DFT results

r²SCAN+U predicts that NiF3 (nickel(III) fluoride) (space group R-3) has a formation energy of -1.85 eV per atom.